Computed values

r2SCAN run on Zn2SnO4 (P4122) doped with Mo on 3.12% of the Zn sites (7.7×10²⁰ cm⁻³), neutral dopant in a periodic supercell, site coordinated by 6 O, undoped r2SCAN lattice parameters, without SOC (remark: the same calculation in HSE06 missed its lab check) finished: computed change in the band gap on doping (between the host-like band edges) = 0.020 eV
HSE06 on r2SCAN geometries run on heavily doped Si (Fd-3m) with Be substituting for 1.56% of the host atoms (7.7×10²⁰ cm⁻³), periodically repeated neutral dopants, lattice constants fixed at the undoped r2SCAN values, no SOC (remark: this method missed its lab check) finished: computed change in the band gap on doping (between the host-like band edges) = -0.166 eV
TASK on r2SCAN geometries run on InGaZnO4 (R3m) doped with boron to 7.7×10²⁰ atoms/cm³ (6.25% of the indium sites), Ga–Zn layer-segregated crystal, periodically repeated neutral dopant, fixed undoped r2SCAN cell, 3m-symmetric site, no spin–orbit coupling (remark: the same calculation in HSE06 missed its lab check; another form is close in energy, and other methods may prefer it) finished: computed change in the band gap on doping (between the host-like band edges) = -0.030 eV
LAK on r2SCAN geometries run on InP (F-43m) with Al on 3.12% of the In sites (6.1×10²⁰ cm⁻³), periodic array of neutral dopants, at the undoped r2SCAN+rVV10 lattice, no spin-orbit coupling (remark: the same calculation in HSE06 missed its lab check) finished: computed change in the band gap on doping (between the host-like band edges) = 0.025 eV
LAK on r2SCAN geometries run on InAlP2 (P-4m2) with Be on 6.25% of the Al sites (6.8×10²⁰ cm⁻³), ordered alloy, periodic array of neutral dopants, at the undoped r2SCAN lattice, no spin-orbit coupling (remark: the same calculation in HSE06 missed its lab check) finished: computed change in the band gap on doping (between the host-like band edges) = -0.015 eV
r2SCAN on r2SCAN+rVV10 geometries run on Br-doped γ-InSe (space group R3m), 3.12% Br on the Se sublattice, 5.3×10²⁰ cm⁻³, bulk layered compound, periodically repeated neutral dopant, 3-fold In-coordinated site in the top half of its layer along z, undoped r2SCAN+rVV10 lattice parameters, site symmetry 3m, scalar-relativistic (remark: the same calculation in HSE06 missed its lab check; another form is close in energy, and other methods may prefer it) finished: computed change in the band gap on doping (between the host-like band edges) = -0.013 eV
TASK on r2SCAN geometries run on F-43m InAs containing 2.8×10²⁰ cm⁻³ of Ca_In defects (1.56% of In sites), periodic dopant array, charge state q = 0, cell fixed to the undoped r2SCAN+rVV10 lattice, no SOC (remark: the same calculation in HSE06 missed its lab check) finished: computed change in the band gap on doping (between the host-like band edges) = 0.050 eV
r2SCAN on r2SCAN+rVV10 geometries run on 2H-MoTe2 (P63/mmc) with Sn on 4.17% of the Mo sites (5.4×10²⁰ cm⁻³), bulk layered crystal, periodic array of neutral dopants, at the undoped r2SCAN+rVV10 lattice, no spin-orbit coupling (remark: not checked against measurements) finished: computed change in the band gap on doping (between the host-like band edges) = 0.151 eV
r2SCAN run on F-43m SiGe containing 7.3×10²⁰ cm⁻³ of Mg_Si defects (3.12% of Si sites), ordered alloy, neutral dopants in a periodic supercell, undoped r2SCAN lattice parameters, without SOC (remark: the same calculation in HSE06 missed its lab check) finished: computed change in the band gap on doping (between the host-like band edges) = -0.202 eV
LAK on r2SCAN geometries run on 3C-SiC (F-43m) with S on 1.56% of the Si sites (7.6×10²⁰ cm⁻³), periodic array of neutral dopants, at the undoped r2SCAN lattice, site symmetry -43m, no spin-orbit coupling (remark: the same calculation in HSE06 missed its lab check; another form is close in energy, and other methods may prefer it) finished: computed change in the band gap on doping (between the host-like band edges) = -0.107 eV
r2SCAN run on GaN in the P63mc structure containing 6.1×10²⁰ zirconium impurities per cubic centimeter on 1.39% of the gallium lattice positions, periodically repeated neutral dopants, lattice constants fixed at the undoped r2SCAN values, no SOC (remark: the same calculation in HSE06 missed its lab check) finished: computed change in the band gap on doping (between the host-like band edges) = 0.040 eV
LAK on r2SCAN geometries run on hydrogen-doped cubic SrTiO3 (space group Pm-3m), 1.23% O-site substitution, 6.2×10²⁰ cm⁻³, periodically repeated neutral dopants, lattice constants fixed at the undoped r2SCAN values, no SOC (remark: the same calculation in HSE06 missed its lab check) finished: computed change in the band gap on doping (between the host-like band edges) = 0.093 eV
HSE06 on r2SCAN geometries run on wurtzite CdS (P63mc) with Cl on 2.78% of the S sites (5.5×10²⁰ cm⁻³), periodic array of neutral dopants, at the undoped r2SCAN+rVV10 lattice, no spin-orbit coupling (remark: this method missed its lab check) finished: computed change in the band gap on doping (between the host-like band edges) = -0.082 eV
r2SCAN run on GaSb (F-43m) with Be on 3.12% of the Ga sites (5.5×10²⁰ cm⁻³), periodic array of neutral dopants, at the undoped r2SCAN+rVV10 lattice, no spin-orbit coupling (remark: the same calculation in HSE06 missed its lab check) finished: computed change in the band gap on doping (between the host-like band edges) = 0.040 eV
LAK on r2SCAN+rVV10 geometries run on 2H-phase WSe2 (P63/mmc) with 6.25% substitution of Cl for Se (dopant density 2.0×10²¹ cm⁻³), layered bulk, periodic dopants (q = 0), undoped r2SCAN+rVV10 cell, w/o SOC (remark: the same calculation in HSE06 missed its lab check) finished: computed change in the band gap on doping (between the host-like band edges) = -0.003 eV
HSE06 on r2SCAN geometries run on Pb-doped 4H-SiC (P6₃mc, 1.3×10²¹ cm⁻³, 2.78% of C sites substituted), ordered neutral h-site dopants, 4 Si neighbors, undoped-host lattice (r2SCAN), site sym. 3m, w/o SOC (remark: this method missed its lab check; another form is close in energy, and other methods may prefer it; other states lie between the host-like edges) finished: computed change in the band gap on doping (between the host-like band edges) = 0.154 eV
TASK on r2SCAN geometries run on wurtzite CdSe (P63mc) with Ga on 2.78% of the Cd sites (4.9×10²⁰ cm⁻³), periodic array of neutral dopants, at the undoped r2SCAN+rVV10 lattice, no spin-orbit coupling (remark: the same calculation in HSE06 missed its lab check) finished: computed change in the band gap on doping (between the host-like band edges) = -0.129 eV
LAK on r2SCAN geometries run on In2O3 (cubic, Ia-3) with 6.25% Ce occupancy of the In sublattice (1.9×10²¹ cm⁻³), neutral impurity under periodic boundary conditions, site surrounded by 6 O, site-symmetry group 2, cell held at the undoped r2SCAN lattice, without spin-orbit coupling (remark: the same calculation in HSE06 missed its lab check; another form is close in energy, and other methods may prefer it; dopant states pin the Fermi level, so the carrier count is an estimate) finished: computed change in the band gap on doping (between the host-like band edges) = 0.293 eV
LAK on r2SCAN geometries run on β-Ga2O3:Mn (C2/m) with [Mn] = 3.2×10²¹ cm⁻³ (8.33% of the Ga sites), dopants: neutral and periodic, site neighbors: 6 O, lattice: undoped r2SCAN, site symmetry: m, SOC: off (remark: not checked against measurements; another form is close in energy, and other methods may prefer it; other states lie between the host-like edges) finished: computed change in the band gap on doping (between the host-like band edges) = 0.200 eV